Simulation summary

With r2SCAN+U, we obtain for TiUAlO₆ in P-31c, trigonal a ΔH_f of -3.39 eV per atom.
Calculations on AlFe₆Ge in Cmmm, orthorhombic with DFT (r2SCAN) yield a ΔH_f of -0.13 eV per atom.
With DFT (r2SCAN), we obtain for Ga₃PdSr₂Ge₄ in P-4m2, tetragonal a ΔH_f of -0.44 eV per atom.
Calculations on Pu₃K₂S₆ in C2/m, monoclinic with r2SCAN+rVV10 yield a ΔH_f of -1.92 eV per atom.
With DFT (r2SCAN), we obtain for Bi₂TbO₄I in P4/mmm, tetragonal a ΔH_f of -2.10 eV per atom.
With DFT (r2SCAN), we obtain for BaPt2Si in Pnma a ΔH_f of -0.98 eV per atom.
With DFT (r2SCAN), we obtain for Ga₅ZnCo₄ in P4/mmm, tetragonal a ΔH_f of -0.09 eV per atom.
Calculations on AgPtPd₂ in R-3m, rhombohedral with DFT (r2SCAN) yield a ΔH_f of -0.03 eV per atom.
Calculations on FrCl8 in C2/m with r2SCAN+rVV10 yield a ΔH_f of -0.63 eV per atom.
Calculations on RhCuSr₂O₅ in Cmc2₁, orthorhombic with DFT (r2SCAN) yield a ΔH_f of -1.82 eV per atom.
Calculations on BiPdBa₄ in C2/c, monoclinic with DFT (r2SCAN) yield a ΔH_f of -0.66 eV per atom.
Calculations on NpCo₂Rb₂S₄ in C2/m, monoclinic with DFT (r2SCAN) yield a ΔH_f of -1.26 eV per atom.